Simulation summary

r²SCAN gives an O atom (bonded to 1 In, 1 Ga and 2 Zn; to 1 In and 2 Zn without the defect; 3.60 Å from the defect) at interstitial H (charge +1; as a hydroxyl; nearest metals Ga at 2.3 Å, Ga at 2.7 Å, In at 2.8 Å, Zn at 2.9 Å and In at 3.0 Å) in a-InGaZnO4 (cooling rate 3 K/ps) (remark: not checked against measurements; a learned potential made the glass; includes a lasting rearrangement of the glass; without the cell's charged background, about 0.2 eV higher per unit of positive charge; with the core hole its sign may differ) an initial-state ΔBE(O 1s) vs. the O mean in the defect-free film of 0.30 eV and a ΔE_B(O 1s, initial state) with respect to the same site in the defect-free cell of 1.23 eV.